DFT results

Crystal	Space group	Theory	Result
TiPd7	I4/mmm	PET-OMAD-S (machine-learned potential)	Hill shear modulus 66.65 GPa; Hill-averaged Young's modulus 179.3 GPa; elastic stiffness coefficient c11 245.8 GPa; elastic stiffness coefficient c12 162.3 GPa; elastic stiffness coefficient c13 167.6 GPa; elastic stiffness coefficient c33 249.8 GPa
MgScAg10	Imm2	SevenNet-l3i5 (machine-learned potential)	Hill shear modulus 19.41 GPa; Hill-averaged Young's modulus 54.07 GPa; largest normal-mode wavenumber at the simulation cell's Brillouin-zone center 205.6 cm^-1; energy relative to the composition-weighted average of ScAg5 and MgAg5 in their P-62m forms 9.257 meV atom⁻¹; ν_H 0.393; longitudinal sound speed in the polycrystalline material 3.567 km/s
Ag2SiTe3	Imm2	DFT-PBEsol	Hill shear modulus 15.26 GPa; Hill-averaged Young's modulus 41.57 GPa; ν_H 0.362; longitudinal sound speed in the polycrystalline material 3.462 km/s; polycrystalline transverse sound velocity 1.610 km/s; Debye temperature from elastic constants 174.8 K
CdHg4Se2Te3	R3m	Stillinger-Weber (force field)	Hill shear modulus 16.91 GPa; Hill-averaged Young's modulus 45.15 GPa; elastic stiffness coefficient c11 70.72 GPa; elastic stiffness coefficient c12 34.81 GPa; elastic stiffness coefficient c13 31.89 GPa; elastic stiffness coefficient c33 72.37 GPa